Simulation summary

- Mg₂CdS₃ in Cmc2₁: r2SCAN+rVV10 (remark: doubtful: it includes the strain energy of another functional's geometry) ΔE_mix vs. P63mc CdS and P63mc MgS -0.308 meV/atom